Simulation summary

rhombohedral ordered Mg₀.₈Zn₀.₂S₀.₄Te₀.₆ (space group R3m) / GGA-PBE / density 3.537 g/cm³ / mean distance to the nearest neighbour 2.588 Å / lattice constant a 4.317 Å / lattice constant c 53.20 Å / mean distance from the Mg site to its 4 nearest neighbours 2.653 Å
Hf2ZrV2S10 (space group R3m) / GGA-PBEsol / density 5.375 g/cm³ / mean distance to the nearest neighbour 2.543 Å / lattice constant a 4.120 Å / lattice constant c 54.88 Å / mean distance from the S site to its first shell of neighbours 2.813 Å
trigonal Zn₆Te₅Se (space group P31m) / r²SCAN / density 5.568 g/cm³ / mean distance to the nearest neighbour 2.569 Å / lattice constant a 7.378 Å / lattice constant c 7.017 Å / mean distance from the Se site to its 4 nearest neighbours 2.482 Å
cubic SrSnO3 (space group Pm-3m) / GGA-PBE / density 6.092 g/cm³ / mean distance to the nearest neighbour 2.224 Å / lattice constant a 4.108 Å / mean distance from the Sn site to its 6 nearest neighbours 2.054 Å; vs observed: SrSnO3 (perovskite, Pnma): density 6.434 g/cm³ (from unit-cell volume)
InTe (space group Fm-3m), +1% biaxial strain in the (001) plane / LDA / density 7.075 g/cm³ / mean distance to the nearest neighbour 3.020 Å / shortest distance from Te to its first shell of neighbours 3.020 Å / longest distance from Te to its first shell of neighbours 3.069 Å / strain normal to the (001) plane -0.630 %; vs observed: unstrained InTe (tetragonal, I4/mcm): density 6.29 g/cm³
Al2PAs (space group P-4m2) / GGA-PBEsol / density 3.064 g/cm³ / mean distance to the nearest neighbour 2.400 Å / lattice constant a 3.944 Å / lattice constant c 5.568 Å / mean distance from the Al site to its 4 nearest neighbours 2.414 Å
tetragonal CoRuAl₂ (space group P4/mmm) / GGA-PBEsol / density 7.224 g/cm³ / mean distance to the nearest neighbour 2.505 Å / lattice constant a 2.914 Å / lattice constant c 5.792 Å / mean distance from the Ru site to its 12 nearest neighbours 2.666 Å
tetragonal Sr₂NbTiO₆ (space group I4/m) / GGA-PBEsol / density 5.545 g/cm³ / mean distance to the nearest neighbour 2.108 Å / lattice constant a 5.574 Å / lattice constant c 7.943 Å / mean distance from the Nb site to its 6 nearest neighbours 1.997 Å
zinc-blende GaP / r²SCAN / density 4.128 g/cm³ / mean distance to the nearest neighbour 2.361 Å / lattice constant a 5.452 Å / mean distance from the Ga site to its 4 nearest neighbours 2.361 Å; vs observed: density 4.13 g/cm³ (zincblende, 300 K), a = 5.45 Å (300 K)
hexagonal RbSn₂AsBr₂ (space group P6̄m2) / GGA-PBEsol / density 4.959 g/cm³ / mean distance to the nearest neighbour 3.112 Å / lattice constant a 4.204 Å / lattice constant c 12.20 Å / mean distance from the Sn site to its 7 nearest neighbours 3.136 Å
NaS (space group P63/mmc) / GGA-PBE / density 1.625 g/cm³ / mean distance to the nearest neighbour 2.777 Å / lattice constant a 4.837 Å / lattice constant c 5.553 Å / shortest distance from Na to another atom 2.777 Å; vs observed: NaS (α, Na2O2 type, P-62m): density 2.01 g/cm³
rhombohedral Li₂MgSi₂O₆ (space group R3̄), at 6 GPa / GGA-PBE / density 3.338 g/cm³ / mean distance to the nearest neighbour 1.837 Å / shortest distance from Li to its first shell of neighbours 2.023 Å / longest distance from Li to its first shell of neighbours 2.023 Å / change in volume -18.18 %
cubic CuAl₃ (space group Pm3̄m) / GGA-PBE / density 3.956 g/cm³ / mean distance to the nearest neighbour 2.778 Å / lattice constant a 3.929 Å / mean distance from the Cu site to its 12 nearest neighbours 2.778 Å
RuCu2Co3 (space group P3m1) / GGA-PBE / density 9.442 g/cm³ / mean distance to the nearest neighbour 2.503 Å / lattice constant a 2.574 Å / lattice constant c 12.41 Å / mean distance from the Cu site to its 12 nearest neighbours 2.590 Å
trigonal MgGa₂H₈ (space group P3̄m1) / rev-vdW-DF2 / density 2.071 g/cm³ / mean distance to the nearest neighbour 1.618 Å / lattice constant a 5.236 Å / lattice constant c 5.802 Å / mean distance from the Ga site to its 4 nearest neighbours 1.596 Å
ZrMoN2 (space group Pmm2) / GGA-PBEsol / density 8.244 g/cm³ / mean distance to the nearest neighbour 2.195 Å / lattice constant a 2.858 Å / lattice constant b 2.956 Å / lattice constant c 5.131 Å / mean distance from the Zr site to its 6 nearest neighbours 2.262 Å
hexagonal FeVN₂Cl₂ (space group P6̄m2) / rev-vdW-DF2 / density 3.722 g/cm³ / mean distance to the nearest neighbour 2.045 Å / lattice constant a 3.172 Å / lattice constant c 10.53 Å / mean distance from the Fe site to its 6 nearest neighbours 2.415 Å
orthorhombic ordered Ta₀.₅Nb₀.₅N (space group Imm2) / GGA-PBEsol / density 11.77 g/cm³ / mean distance to the nearest neighbour 2.215 Å
tetragonal BaZrO₂I₂ (space group P4mm) / PBE+D3(BJ) / density 5.795 g/cm³ / mean distance to the nearest neighbour 2.629 Å / lattice constant a 3.888 Å / lattice constant c 9.749 Å / mean distance from the Ba site to its 4 nearest neighbours 2.664 Å
orthorhombic TiNbO₄ (space group Cmmm) / GGA-PBE / density 4.992 g/cm³ / mean distance to the nearest neighbour 2.004 Å / lattice constant a 6.685 Å / lattice constant b 6.826 Å / lattice constant c 2.985 Å / shortest distance from Nb to another atom 2.030 Å
hexagonal AgCdN (space group P6̄m2) / GGA-PBEsol / density 7.343 g/cm³ / mean distance to the nearest neighbour 2.124 Å / lattice constant a 3.836 Å / lattice constant c 4.158 Å / mean distance from the Cd site to its 3 nearest neighbours 2.215 Å
orthorhombic Nb₂WTaO₈ (space group Pmmm) / GGA-PBEsol / density 8.165 g/cm³ / mean distance to the nearest neighbour 2.002 Å / lattice constant a 2.821 Å / lattice constant b 6.980 Å / lattice constant c 7.008 Å / mean distance from the Ta site to its 6 nearest neighbours 2.042 Å
ZnAl₂O₄ spinel, +3% equibiaxial strain in (001) / GGA-PBE / density 4.335 g/cm³ / mean distance to the nearest neighbour 1.923 Å / shortest distance from O to its first shell of neighbours 1.910 Å / longest distance from O to its first shell of neighbours 1.999 Å / strain normal to the (001) plane -3.155 %; vs observed: unstrained ZnAl2O4 (gahnite, Fd-3m): density 4.62 g/cm³ (298 K)
B2NSb (space group P-6m2) / rev-vdW-DF2 / density 4.201 g/cm³ / mean distance to the nearest neighbour 1.930 Å / lattice constant a 3.344 Å / lattice constant c 6.426 Å / mean distance from the Sb site to its 3 nearest neighbours 1.930 Å